DFT results

When SrIrGe2 (strontium iridium germanide) (space group R-3m, #166) is calculated with DFT-PBEsol, the density of states within about 0.2 eV of the Fermi energy is 0.590 states/eV per atom, the ⟨v_F⟩ is 4.142 10⁵ m/s, the G_VRH is 33.55 GPa, the Hill Young's modulus E_H is 88.98 GPa, the elastic modulus C11 is 178.3 GPa and the elastic modulus C12 is 92.37 GPa. We ran WC on BaNbNiAs2 (barium niobium nickel arsenide) (space group I-4m2, #119) and found that its density of states within about 0.2 eV of the Fermi energy is 0.805 states/eV per atom. We ran HISS on YPdZn intermetallic (space group Cmcm, #63) and found that its density of states within about 0.2 eV of the Fermi energy is 0.428 states/eV per atom. We ran DFT-HSE06 on Cu5Ge (copper germanide) (space group R32, #155) (+2.4% biaxial strain in the (0001) plane, other dimensions held) and found that its density of states within about 0.2 eV of the Fermi energy is 0.252 states/eV per atom, its E_strained − E_unstrained is 12.61 meV per atom and its mean in-plane normal stress in the tension-positive convention is 6.107 GPa.